Simulation summary

With DD-RSH-CAM with spin-orbit coupling, we obtain for MgCd₂GeTe₂Se₂ in P3m1, #156 a calculated DD-RSH-CAM direct–fundamental gap difference Eg,dir − Eg of 0.46 eV. With DD-RSH-CAM with spin-orbit coupling, we obtain for ScGaO3 in C2/m a calculated DD-RSH-CAM direct–fundamental gap difference Eg,dir − Eg of 0.00 eV. With DD-RSH-CAM with spin-orbit coupling, we obtain for Rb2GeCl6 in Fm-3m a calculated DD-RSH-CAM direct–fundamental gap difference Eg,dir − Eg of 0.00 eV. With DD-RSH-CAM with spin-orbit coupling, we obtain for InGaAlSb₃ in Imm2, #44 a calculated DD-RSH-CAM direct–fundamental gap difference Eg,dir − Eg of 0.00 eV. With DD-RSH-CAM with spin-orbit coupling, we obtain for Cs₆Ta₅ReOCl₄F₃₀ in P1, #1 a calculated DD-RSH-CAM direct–fundamental gap difference Eg,dir − Eg of 0.00 eV. Calculations on Li2CaO2 in P-3m1 with DD-RSH-CAM yield a calculated DD-RSH-CAM direct–fundamental gap difference Eg,dir − Eg of 0.00 eV. Calculations on Cd2GeTe2Se in R3m with DD-RSH-CAM with spin-orbit coupling yield a calculated DD-RSH-CAM direct–fundamental gap difference Eg,dir − Eg of 0.38 eV. Calculations on CaMg2P2 in P-3m1 with DD-RSH-CAM yield a calculated DD-RSH-CAM direct–fundamental gap difference Eg,dir − Eg of 1.03 eV. Calculations on γ-LiAlO₂ with DD-RSH-CAM yield a calculated DD-RSH-CAM direct–fundamental gap difference Eg,dir − Eg of 0.00 eV. With DD-RSH-CAM with spin-orbit coupling, we obtain for ZnGa₂ZrN₄ in P3m1, #156 a calculated DD-RSH-CAM direct–fundamental gap difference Eg,dir − Eg of 0.31 eV. With DD-RSH-CAM with spin-orbit coupling, we obtain for BaSO3 in R3m a calculated DD-RSH-CAM direct–fundamental gap difference Eg,dir − Eg of 0.20 eV. With DD-RSH-CAM with spin-orbit coupling, we obtain for HgV₂O₆ in Cmce, #64 a calculated DD-RSH-CAM direct–fundamental gap difference Eg,dir − Eg of 0.04 eV. Calculations on CdIn₂SiP₄ in I4̄2m, #121 with DD-RSH-CAM with spin-orbit coupling yield a calculated DD-RSH-CAM direct–fundamental gap difference Eg,dir − Eg of 0.00 eV. With DD-RSH-CAM with spin-orbit coupling, we obtain for chalcopyrite CuAlS₂ in I4̄2d, #122 a calculated DD-RSH-CAM direct–fundamental gap difference Eg,dir − Eg of 0.00 eV. With DD-RSH-CAM, we obtain for sinoite (Si₂ON₂) a calculated DD-RSH-CAM direct–fundamental gap difference Eg,dir − Eg of 0.00 eV. Calculations on Ag₂BeSiTe₄ in I4̄, #82 with DD-RSH-CAM with spin-orbit coupling yield a calculated DD-RSH-CAM direct–fundamental gap difference Eg,dir − Eg of 0.18 eV. Calculations on MgAl2SiN4 in Pc with DD-RSH-CAM yield a calculated DD-RSH-CAM direct–fundamental gap difference Eg,dir − Eg of 0.06 eV. With DD-RSH-CAM, we obtain for AlVO₄ in Cmm2, #35 a calculated DD-RSH-CAM direct–fundamental gap difference Eg,dir − Eg of 0.06 eV. Calculations on RbSb₃Se₅ in P2₁/c, #14 with DD-RSH-CAM with spin-orbit coupling yield a calculated DD-RSH-CAM direct–fundamental gap difference Eg,dir − Eg of 0.04 eV. With DD-RSH-CAM with spin-orbit coupling, we obtain for K₂TaSbO₆ in Fm3̄m, #225 a calculated DD-RSH-CAM direct–fundamental gap difference Eg,dir − Eg of 0.04 eV. With DD-RSH-CAM with spin-orbit coupling, we obtain for Li₃Mg₂ZnAs₃ in Imm2, #44 a calculated DD-RSH-CAM direct–fundamental gap difference Eg,dir − Eg of 0.34 eV. With DD-RSH-CAM, we obtain for cubic AlN in F4̄3m, #216 a calculated DD-RSH-CAM direct–fundamental gap difference Eg,dir − Eg of 0.85 eV. With DD-RSH-CAM, we obtain for C₂H₄B₇N₇ in Pm, #6 a calculated DD-RSH-CAM direct–fundamental gap difference Eg,dir − Eg of 0.27 eV. With DD-RSH-CAM, we obtain for CH₂B₃N₃ in Pmm2, #25 a calculated DD-RSH-CAM direct–fundamental gap difference Eg,dir − Eg of 0.26 eV. Calculations on Cs₂CdTiO₄ in I4̄, #82 with DD-RSH-CAM with spin-orbit coupling yield a calculated DD-RSH-CAM direct–fundamental gap difference Eg,dir − Eg of 0.12 eV. With DD-RSH-CAM with spin-orbit coupling, we obtain for CdSnTe₂ in P3m1, #156 a calculated DD-RSH-CAM direct–fundamental gap difference Eg,dir − Eg of 0.23 eV. With DD-RSH-CAM with spin-orbit coupling, we obtain for TlSrHfTaO6 in P4/nmm a calculated DD-RSH-CAM direct–fundamental gap difference Eg,dir − Eg of 0.53 eV. With DD-RSH-CAM with spin-orbit coupling, we obtain for Pb2MgWO6 in Pnma a calculated DD-RSH-CAM direct–fundamental gap difference Eg,dir − Eg of 0.00 eV. With DD-RSH-CAM with spin-orbit coupling, we obtain for CuBSeS in I2₁2₁2₁, #24 a calculated DD-RSH-CAM direct–fundamental gap difference Eg,dir − Eg of 0.01 eV. Calculations on cubic BaSnO3 in Pm-3m with DD-RSH-CAM with spin-orbit coupling yield a calculated DD-RSH-CAM direct–fundamental gap difference Eg,dir − Eg of 0.33 eV. Calculations on RbKTa₂O₆ in R3m, #160 with DD-RSH-CAM with spin-orbit coupling yield a calculated DD-RSH-CAM direct–fundamental gap difference Eg,dir − Eg of 0.00 eV. Calculations on MgZnAl₄S₈ in F4̄3m, #216 with DD-RSH-CAM with spin-orbit coupling yield a calculated DD-RSH-CAM direct–fundamental gap difference Eg,dir − Eg of 0.00 eV.